Calculated properties

With r2SCAN, we obtain for the neutral Ni vacancy (V_Ni) (site 1 of 3) in Ru₂CoNi₃Al₆ (No. 156) (36-atom host supercell) a mean density of states in a window of roughly ±0.4 eV centred on E_F of 0.401 states/eV per atom.

With mBEEF, we obtain for the neutral Ir vacancy (V_Ir) (site 2 of 2) in CrIr₃ (No. 59) (32-atom host supercell) a mean density of states in a window of roughly ±0.4 eV centred on E_F of 0.887 states/eV per atom.

With r2SCAN, we obtain for Cu substituting for Ni in ZrNiSi2 (Cmcm) (1 in 8) a mean density of states in a window of roughly ±0.4 eV centred on E_F of 0.251 states/eV per atom.

Calculations on a neutral As vacancy (site 2 of 2) in Y6As3TeS2 (C2/m) (36-atom cell) with PBEsol (remark: doubtful: it relaxed to a cell whose proportions differ from the given one's by over 8%) yield a mean density of states in a window of roughly ±0.4 eV centred on E_F of 0.364 states/eV per atom.

Calculations on PbSn2HgTe4 (Pmmm) with LAK yield a mean density of states in a window of roughly ±0.4 eV centred on E_F of 0.261 states/eV per atom.

Calculations on a Nb atom occupying a Ta lattice site (Nb_Ta) in hexagonal TaB₂ (1 out of 8) with LDA yield a mean density of states in a window of roughly ±0.4 eV centred on E_F of 0.312 states/eV per atom.

With r2SCAN, we obtain for BaOs₄Sb₁₂ skutterudite a mean density of states in a window of roughly ±0.4 eV centred on E_F of 0.724 states/eV per atom.

Calculations on the neutral Al vacancy (V_Al) (9-fold site) in CoAl₅ (No. 140) (24-atom host supercell) with AM05 yield a mean density of states in a window of roughly ±0.4 eV centred on E_F of 0.360 states/eV per atom.

Calculations on a Se atom occupying a P lattice site (Se_P) (site 3 of 4) in Hf₄Ni₃P₈ (No. 115) (6.25% Se substitution) with optB88-vdW yield a mean density of states in a window of roughly ±0.4 eV centred on E_F of 0.425 states/eV per atom.

Calculations on a Sn atom occupying a Cr lattice site (Sn_Cr) in AlB2-type CrB₂ (5.56% Sn substitution) with HSE12s yield a mean density of states in a window of roughly ±0.4 eV centred on E_F of 0.179 states/eV per atom, a spin polarization near E_F of 1.20 %, a net magnetic moment of the simulation cell (spin only) of 42.58 μB and a largest local spin magnetic moment μ_spin of 2.798 μB.

With HSE06, we obtain for La₄PTe₃ (No. 12) a mean density of states in a window of roughly ±0.4 eV centred on E_F of 0.398 states/eV per atom.

Calculations on ScCoRhSn (No. 47) with AM05 yield a mean density of states in a window of roughly ±0.4 eV centred on E_F of 0.585 states/eV per atom, a spin polarization near E_F of 3.26 % and a largest local spin magnetic moment μ_spin of 0.761 μB.

Calculations on PtIn₅ (No. 140) with HSE06 (remark: doubtful) yield a mean density of states in a window of roughly ±0.4 eV centred on E_F of 0.194 states/eV per atom.

Calculations on Li substituting for Mg in Rb2NaMgF6 (Fm-3m) (1 in 4) with r2SCAN yield a mean density of states in a window of roughly ±0.4 eV centred on E_F of 1.536 states/eV per atom.

With r²SCAN-L, we obtain for the neutral Al vacancy (V_Al) in Hf₂IrAl₃ (No. 194) (36-atom host supercell) a mean density of states in a window of roughly ±0.4 eV centred on E_F of 0.793 states/eV per atom.

With LDA, we obtain for Mo₂V₂S₅Se₃ (No. 6) a mean density of states in a window of roughly ±0.4 eV centred on E_F of 0.547 states/eV per atom.

With MS-B86bl, we obtain for neutral interstitial Ni (Niᵢ) in Ni₅Ge₃ (No. 193) (32-atom host supercell) a mean density of states in a window of roughly ±0.4 eV centred on E_F of 0.446 states/eV per atom.

Calculations on a substitutional As dopant (As_Ru) in hcp Ru (No. 194) (1 out of 36) with PBEsol yield a mean density of states in a window of roughly ±0.4 eV centred on E_F of 0.833 states/eV per atom.

Calculations on a Bi atom occupying a Se lattice site (Bi_Se) (next to 1 Sn and 2 Ta) in a sheet of TaSnSSe₃ (16.7% Bi substitution) with WC yield a mean density of states in a window of roughly ±0.4 eV centred on E_F of 0.279 states/eV per atom.

With HSE06, we obtain for a Cu atom occupying a Ni lattice site (Cu_Ni) (site 1 of 2) in Hf₂TiPd₂Ni₂Sb₄ (No. 1) (1 out of 6) a mean density of states in a window of roughly ±0.4 eV centred on E_F of 0.274 states/eV per atom.

With TM, we obtain for the neutral Ir vacancy (V_Ir) in ZrTaIr₂ (No. 123) (32-atom host supercell) a mean density of states in a window of roughly ±0.4 eV centred on E_F of 0.728 states/eV per atom.

With LDA, we obtain for Pd6Al5 (Immm) a mean density of states in a window of roughly ±0.4 eV centred on E_F of 0.372 states/eV per atom.

Calculations on a Be atom occupying an Al lattice site (Be_Al) in Pt₃Al (No. 221) (1 out of 8) with r2SCAN yield a mean density of states in a window of roughly ±0.4 eV centred on E_F of 0.607 states/eV per atom.

With PBEsol, we obtain for a Nb atom occupying a W lattice site (Nb_W) in WVO₄ (No. 113) (25% Nb substitution) a mean density of states in a window of roughly ±0.4 eV centred on E_F of 0.401 states/eV per atom, a spin polarization near E_F of 10.36 % and a largest local spin magnetic moment μ_spin of 1.226 μB.

Calculations on a Li atom occupying a Pt lattice site (Li_Pt) (site 2 of 2) in TiAl3-type VPt₃ (1 out of 24) with PBEsol yield a mean density of states in a window of roughly ±0.4 eV centred on E_F of 0.922 states/eV per atom, a spin polarization near E_F of 11.02 %, a net magnetic moment of the simulation cell (spin only) of 2.216 μB and a largest local spin magnetic moment μ_spin of 0.324 μB.

With PBEsol, we obtain for an In atom occupying an Al lattice site (In_Al) in TiMn₂Al (No. 225) (1 out of 8) (remark: doubtful) a mean density of states in a window of roughly ±0.4 eV centred on E_F of 0.730 states/eV per atom, a spin polarization near E_F of -74.52 %, a net magnetic moment of the simulation cell (spin only) of 23.64 μB and a largest local spin magnetic moment μ_spin of 1.802 μB.

Calculations on a Br atom occupying a Cl lattice site (Br_Cl) in KCuFCl₂ (No. 140) (1 out of 12) with BEEF-vdW yield a mean density of states in a window of roughly ±0.4 eV centred on E_F of 0.248 states/eV per atom.

With r²SCAN+rVV10, we obtain for the neutral Co vacancy (V_Co) (next to 5 Hf and 3 Zr) in Hf₃ZrCo₄ (No. 166) (32-atom host supercell) a mean density of states in a window of roughly ±0.4 eV centred on E_F of 0.499 states/eV per atom, a spin polarization near E_F of 57.00 %, a net magnetic moment of the simulation cell (spin only) of 13.06 μB and a largest local spin magnetic moment μ_spin of 1.473 μB.

Calculations on LaScCu₄ (No. 191) with r2SCAN yield a mean density of states in a window of roughly ±0.4 eV centred on E_F of 0.659 states/eV per atom.

With HSE06, we obtain for neutral interstitial Si (Siᵢ) in PdSi₂P₃ (No. 44) (30-atom host supercell) (remark: doubtful: the average over energy may be far from the value at the Fermi level itself, and can even change the other way) a mean density of states in a window of roughly ±0.4 eV centred on E_F of 0.110 states/eV per atom.

With OFR2, we obtain for the neutral Ti vacancy (V_Ti) (site 1 of 5) in Ti₁₂InSn₃ (No. 47) (32-atom host supercell) a mean density of states in a window of roughly ±0.4 eV centred on E_F of 1.427 states/eV per atom.

With r²SCAN+SOC, we obtain for a Hf atom occupying a Nb lattice site (Hf_Nb) (3-fold site) in Nb₃GaC₂ (No. 194) (1 out of 24) a mean density of states in a window of roughly ±0.4 eV centred on E_F of 0.304 states/eV per atom.